Simulation summary

r²SCAN+rVV10 run on one Ir adatom on Ir(111) with substitutional Al at x = 0.25 in the first atomic layer (remark: the added element's arrangement is assumed) finished: distance to the nearest Ir atom (at the easiest hop's saddle) = 2.40 Å, height above the clean surface's outermost atom (at the easiest hop's saddle) = 1.80 Å, Bader charge (at the easiest hop's saddle) = -0.26 e, magnitude of its Hirshfeld spin moment (at the easiest hop's saddle) = 1.30 μB